TiIrO4 (Cmmm), +3.6% shear strain between [010] and [100] / LAK / near-Fermi-level density of states (DOS, window half-width ≈ 0.2 eV) 0.387 states/eV per atom
CoFe (R-3m) / LAK / near-Fermi-level density of states (DOS, window half-width ≈ 0.2 eV) 0.718 states/eV per atom / avg. Fermi velocity v_F 3.784 10⁵ m/s / spin polarization P close to the Fermi level -67.72 % / highest spin moment of any atom 2.848 Bohr magnetons; vs expt.: CoFe (CuZn type, Pm-3m): ordered moment = 3 μB (for Fe, ordered state)
TaCrN2 (Pmm2) / DFT (PBE) / near-Fermi-level density of states (DOS, window half-width ≈ 0.2 eV) 0.460 states/eV per atom / avg. Fermi velocity v_F 2.541 10⁵ m/s
LaNiZn (P6̄2m, no. 189) / DFT-LDA / near-Fermi-level density of states (DOS, window half-width ≈ 0.2 eV) 0.719 states/eV per atom
SrCu₂Ga (R3̄m, no. 166), +1% uniaxial strain along [0001], other dimensions held / DFT (PBEsol) / near-Fermi-level density of states (DOS, window half-width ≈ 0.2 eV) 0.479 states/eV per atom / avg. Fermi velocity v_F 6.258 10⁵ m/s / ΔE vs. the undeformed cell 0.495 meV/atom / σ_uniaxial (tensile > 0) 0.903 GPa
V4Pd2AlBi (Cm) / revPBE / near-Fermi-level density of states (DOS, window half-width ≈ 0.2 eV) 0.990 states/eV per atom
ThPd2Si2 (I4/mmm), +1.6% biaxial strain in the (001) plane / AM05 / near-Fermi-level density of states (DOS, window half-width ≈ 0.2 eV) 0.434 states/eV per atom / ΔE vs. the undeformed cell 5.538 meV/atom / average in-plane normal stress (+ tensile, − compressive) 2.954 GPa
NiSi2 (Fm-3m) / SCAN / near-Fermi-level density of states (DOS, window half-width ≈ 0.2 eV) 0.275 states/eV per atom / avg. Fermi velocity v_F 6.663 10⁵ m/s